DFT results

Al2V5 (C2/m, No. 12), (001) slab, slab thickness = 13.2 Å by r2SCAN => surface energy per unit area 2.65 J/m2